Calculated properties

crystal & system & theory & remark & result \\
\hline
clean monoclinic ZrO$_2$(001) & ordered monolayer of the sulfonic acid C10H5F17O3S (R-SO3H → RSO3* + H*, R = 1H,1H,2H,2H-perfluorodecyl, H* on a surface anion), molecular coverage 3.73 nm⁻², 1 per periodic cell & BEEF-vdW on rev-vdW-DF2 geometries & not checked against measurements; the surface may rebuild to a lower form & reaction energy per molecule relative to the uncoated surface and gas-phase molecules (negative = favorable) -2.97 eV \\
adsorbate-free Pt(111) surface & ordered monolayer of the alcohol C18H38O (R-OH → RO* + ½ H2, R = octadecyl), molecular coverage 5 nm⁻², 1 per periodic cell & optB88-vdW on rev-vdW-DF2 geometries & not checked against measurements & reaction energy per molecule relative to the uncoated surface and gas-phase molecules (negative = favorable) -1.66 eV \\
hydroxyl-terminated α-Al$_2$O$_3$(1-102) (4.1 terminal + 4.1 bridging OH per nm²) & ordered monolayer of the silanetriol C18H40O3Si (O-H* + R-Si(OH)3 → O-Si(OH)2R* + H2O, R = octadecyl), molecular coverage 4.11 nm⁻², 1 per periodic cell & BEEF-vdW on rev-vdW-DF2 geometries & not checked against measurements; the silanes aren't cross-linked & reaction energy per molecule relative to the uncoated surface and gas-phase molecules (negative = favorable) -2.20 eV \\
adsorbate-free θ-phase TaN(0001) with Ta as the top layer & ordered monolayer of the phosphonic acid C6H7O3P (R-PO(OH)2 → RPO3H* + ½ H2, R = phenyl), molecular coverage 3.36 nm⁻², 1 per periodic cell & rev-vdW-DF2 & not checked against measurements; the uncoated surface has a lower, rebuilt form; a packing that reacted further is lower, so the layer may not last & reaction energy per molecule relative to the uncoated surface and gas-phase molecules (negative = favorable) -3.22 eV; grafting energy per unit area from the vapour onto the ungrafted surface (negative = favourable) -10.8 eV/nm² \\
adsorbate-free Ag(111) surface & ordered monolayer of the sulfonic acid C12H26O3S (R-SO3H → RSO3* + ½ H2, R = dodecyl), molecular coverage 4.63 nm⁻², 1 per periodic cell & optB88-vdW on rev-vdW-DF2 geometries & not checked against measurements & reaction energy per molecule relative to the uncoated surface and gas-phase molecules (negative = favorable) -2.30 eV \\
adsorbate-free Rh(111) surface & ordered monolayer of the thiol C2H6S (R-SH → RS* + ½ H2, R = ethyl), molecular coverage 4.6 nm⁻², 2 per periodic cell & BEEF-vdW on rev-vdW-DF2 geometries & not checked against measurements & reaction energy per molecule relative to the uncoated surface and gas-phase molecules (negative = favorable) -1.56 eV; φ (uncoated substrate) 5.36 eV \\
hydroxylated (0001) surface of α-quartz SiO$_2$ (geminal silanols, 9.7 OH/nm²) & ordered monolayer of the aminosilane C10H12F5NSi (O-H* + R-SiMe2(NMe2) → O-SiMe2R* + HNMe2, R = pentafluorophenyl), molecular coverage 1.95 nm⁻², 2 per periodic cell & rev-vdW-DF2 & not checked against measurements & reaction energy per molecule relative to the uncoated surface and gas-phase molecules (negative = favorable) -0.78 eV; grafting energy per unit area from the vapour onto the ungrafted surface (negative = favourable) -1.5 eV/nm² \\
uncovered (110) surface of SnO$_2$ with the rutile structure & ordered monolayer of the carboxylic acid C12H24O2 (R-COOH → RCOO* + H*, R = undecyl, H* on a surface anion), molecular coverage 3.11 nm⁻², 2 per periodic cell & BEEF-vdW on rev-vdW-DF2 geometries & not checked against measurements; sensitive to the slab's thickness & reaction energy per molecule relative to the uncoated surface and gas-phase molecules (negative = favorable) -2.70 eV \\
bare Co(0001) & ordered monolayer of the alkyne C12H5F17 (R-C≡CH → RCC* + ½ H2, R = 1H,1H,2H,2H-perfluorodecyl), 3.17 molecules per nm², 1 per cell & BEEF-vdW on rev-vdW-DF2 geometries & not checked against measurements & reaction energy per molecule relative to the uncoated surface and gas-phase molecules (negative = favorable) -2.19 eV; φ (uncoated substrate) 5.14 eV \\
uncovered (110) surface of TiO$_2$ with the rutile structure & ordered monolayer of the carboxylic acid C13H23F3O2 (R-COOH → RCOO* + H*, R = 12,12,12-trifluorododecyl, H* on a surface anion), molecular coverage 2.61 nm⁻², 1 per periodic cell & BEEF-vdW on rev-vdW-DF2 geometries & not checked against measurements; sensitive to the slab's thickness & reaction energy per molecule relative to the uncoated surface and gas-phase molecules (negative = favorable) -2.08 eV \\
unfunctionalized RuAl(110) & ordered monolayer of the amine C10H6F17N (R-NH2 → RNH2*, R = 1H,1H,2H,2H-perfluorodecyl), molecular coverage 2.66 nm⁻², 1 per periodic cell & r2SCAN+rVV10 on rev-vdW-DF2 geometries & not checked against measurements; r2SCAN+rVV10's magnetism here may be an artefact & reaction energy per molecule relative to the uncoated surface and gas-phase molecules (negative = favorable) -2.01 eV; φ (uncoated substrate) 4.81 eV \\
bare Cu(100) & ordered monolayer of the alcohol C12H26O (R-OH → RO* + ½ H2, R = dodecyl), 5.26 molecules per nm², 2 per cell & rev-vdW-DF2 & not checked against measurements & reaction energy per molecule relative to the uncoated surface and gas-phase molecules (negative = favorable) -1.36 eV; grafting energy per unit area from the vapour onto the ungrafted surface (negative = favourable) -7.2 eV/nm²; φ (uncoated substrate) 4.82 eV \\
bare tetragonal SrTiO3(001), SrO-ended & ordered monolayer of the thiol C8H18S (R-SH → RS* + H*, R = octyl, H* on a surface anion), 3.3 molecules per nm², 1 per cell & rev-vdW-DF2 & not checked against measurements & reaction energy per molecule relative to the uncoated surface and gas-phase molecules (negative = favorable) -1.88 eV; grafting energy per unit area from the vapour onto the ungrafted surface (negative = favourable) -6.2 eV/nm² \\
adsorbate-free Au(111) surface & ordered monolayer of the amine C4H11N (R-NH2 → RNH2*, R = butyl), molecular coverage 4.58 nm⁻², 1 per periodic cell & optB88-vdW on rev-vdW-DF2 geometries & not checked against measurements; without the herringbone reconstruction & reaction energy per molecule relative to the uncoated surface and gas-phase molecules (negative = favorable) -0.89 eV \\
unfunctionalized NiAl(110) & ordered monolayer of the phosphonic acid C18H39O3P (R-PO(OH)2 → RPO3* + H2, R = octadecyl), molecular coverage 4.33 nm⁻², 1 per periodic cell & r2SCAN+rVV10 on rev-vdW-DF2 geometries & not checked against measurements & reaction energy per molecule relative to the uncoated surface and gas-phase molecules (negative = favorable) -3.66 eV; φ (uncoated substrate) 4.90 eV \\
adsorbate-free Pd(111) surface & ordered monolayer of the amine C12H27N (R-NH2 → RNH2*, R = dodecyl), molecular coverage 5.09 nm⁻², 1 per periodic cell & BEEF-vdW on rev-vdW-DF2 geometries & not checked against measurements; r2SCAN+rVV10's magnetism here may be an artefact & reaction energy per molecule relative to the uncoated surface and gas-phase molecules (negative = favorable) -0.98 eV; φ (uncoated substrate) 5.48 eV \\
adsorbate-free Al(111) surface & ordered monolayer of the carboxylic acid C3H6O2 (R-COOH → RCOO* + ½ H2, R = ethyl), molecular coverage 3.63 nm⁻², 1 per periodic cell & optB88-vdW on rev-vdW-DF2 geometries & not checked against measurements; a thicker slab binds a little more weakly & reaction energy per molecule relative to the uncoated surface and gas-phase molecules (negative = favorable) -2.07 eV \\
bare AlN(10-10) & ordered monolayer of the thiol C6H5F9S (R-SH → RS* + H*, R = 1H,1H,2H,2H-perfluorohexyl, H* on a surface anion), 2.16 molecules per nm², 1 per cell & rev-vdW-DF2 & not checked against measurements & reaction energy per molecule relative to the uncoated surface and gas-phase molecules (negative = favorable) -3.54 eV; grafting energy per unit area from the vapour onto the ungrafted surface (negative = favourable) -7.6 eV/nm² \\
adsorbate-free Ir(111) surface & ordered monolayer of the alcohol C4H10O (R-OH → RO* + ½ H2, R = butyl), molecular coverage 4.49 nm⁻², 2 per periodic cell & optB88-vdW on rev-vdW-DF2 geometries & not checked against measurements; a thicker slab probably binds a little more strongly & reaction energy per molecule relative to the uncoated surface and gas-phase molecules (negative = favorable) -0.42 eV \\
adsorbate-free Ta(110) surface & ordered monolayer of the carboxylic acid C12H22O2 (R-COOH → RCOO* + ½ H2, R = undec-10-enyl), molecular coverage 3.72 nm⁻², 2 per periodic cell & optB88-vdW on rev-vdW-DF2 geometries & not checked against measurements; a carboxylate has bent over, and binds through its carbon too & reaction energy per molecule relative to the uncoated surface and gas-phase molecules (negative = favorable) -4.67 eV \\
hydroxylated monoclinic HfO$_2$(001) with 7.6 bridging OH per nm² & ordered monolayer of the aminosilane C10H17NSi (O-H* + R-SiMe2(NMe2) → O-SiMe2R* + HNMe2, R = phenyl), molecular coverage 2.53 nm⁻², 2 per periodic cell & rev-vdW-DF2 & not checked against measurements & reaction energy per molecule relative to the uncoated surface and gas-phase molecules (negative = favorable) -0.89 eV; grafting energy per unit area from the vapour onto the ungrafted surface (negative = favourable) -2.3 eV/nm² \\
clean hexagonal La$_2$O$_3$(0001) & ordered monolayer of the carboxylic acid C7H6O2 (R-COOH → RCOO* + H*, R = phenyl, H* on a surface anion), molecular coverage 3.74 nm⁻², 2 per periodic cell & optB88-vdW on rev-vdW-DF2 geometries & not checked against measurements; includes a rearrangement of the surface & reaction energy per molecule relative to the uncoated surface and gas-phase molecules (negative = favorable) -2.40 eV \\
wurtzite ZnO, clean (10-10) surface & ordered monolayer of the carboxylic acid C13H23F3O2 (R-COOH → RCOO* + H*, R = 12,12,12-trifluorododecyl, H* on a surface anion), molecular coverage 2.39 nm⁻², 2 per periodic cell & rev-vdW-DF2 & not checked against measurements & reaction energy per molecule relative to the uncoated surface and gas-phase molecules (negative = favorable) -3.18 eV; grafting energy per unit area from the vapour onto the ungrafted surface (negative = favourable) -7.6 eV/nm² \\
bare TiC(100) & ordered monolayer of the thiol C4H10S (R-SH → RS* + ½ H2, R = butyl), 3.57 molecules per nm², 1 per cell & r2SCAN+rVV10 on rev-vdW-DF2 geometries & not checked against measurements & reaction energy per molecule relative to the uncoated surface and gas-phase molecules (negative = favorable) -1.19 eV; φ (uncoated substrate) 4.56 eV \\
adsorbate-free Re(0001) surface & ordered monolayer of the carboxylic acid C19H38O2 (R-COOH → RCOO* + ½ H2, R = octadecyl), molecular coverage 5.08 nm⁻², 1 per periodic cell & r2SCAN+rVV10 on rev-vdW-DF2 geometries & not checked against measurements & reaction energy per molecule relative to the uncoated surface and gas-phase molecules (negative = favorable) -2.99 eV; φ (uncoated substrate) 5.17 eV \\
adsorbate-free W(110) surface & ordered monolayer of the phosphonic acid C11H26NO3P (R-PO(OH)2 → RPO3H* + ½ H2, R = 11-aminoundecyl), molecular coverage 3.54 nm⁻², 1 per periodic cell & r2SCAN+rVV10 on rev-vdW-DF2 geometries & not checked against measurements & reaction energy per molecule relative to the uncoated surface and gas-phase molecules (negative = favorable) -3.83 eV; φ (uncoated substrate) 5.02 eV \\
bare rutile GeO2(110) & ordered monolayer of the carboxylic acid C5H10O2 (R-COOH → RCOO* + H*, R = butyl, H* on a surface anion), 2.8 molecules per nm², 1 per cell & optB88-vdW on rev-vdW-DF2 geometries & not checked against measurements; sensitive to the slab's thickness & reaction energy per molecule relative to the uncoated surface and gas-phase molecules (negative = favorable) -2.62 eV \\